DFT results

the Zr4ZnN3(10-11) surface (P63/mmc, no. 194) was studied in DFT-r2SCAN, where its γ_surf equals 1.89 J/m2.
The neutral Ti vacancy (V_Ti) in Ti3FeKO8 (Cm, no. 8) (Ti-rich limit) was studied in r2SCAN+U, where its formation energy E_f equals 12.71 eV.